Compound & Space group & System & Theory & Shortest distance from Zr to the nearest Zr [Å] & Shortest distance from Zr to the nearest W [Å] & Shortest distance from W to the nearest W [Å] \\
\hline
W (tungsten) & Im-3m & Zr randomly substituted for W, defect-to-lattice-site ratio 12.0:100 & DFT-PBEsol & 2.77 & 2.71 & 2.62 \\